{"compound": "HfZrO4", "space_group": "Pc", "system": "W on Hf's site, polar orthorhombic phase, Hf and Zr in alternate (001) planes, charge +1, spin 1/2, about C1 symmetry, nucleus: W with 7 O at 1.93 to 2.21 Å, part of the defect and with the most spin", "method": "DD-PBE0 on HSE06 geometries", "remark": "transition-metal guests' couplings missed their lab check; the orbital term is left out, and may be large; the isotropic part lacks core polarization", "dipolar hyperfine constant T(¹⁸³W) (A∥ = A_iso + 2T) [MHz]": -33.9}
{"compound": "ZB GaAs", "system": "W_Ga defect, charge 0, spin 1/2, about D2d symmetry, nucleus: W with 4 As at 2.45 Å, part of the defect and with the most spin", "method": "PBEsol on HSE06 geometries", "remark": "transition-metal guests' couplings missed their lab check; the ground state is unsure; the orbital term is left out, and may be large; the isotropic part lacks core polarization", "dipolar hyperfine constant T(¹⁸³W) (A∥ = A_iso + 2T) [MHz]": 19.9}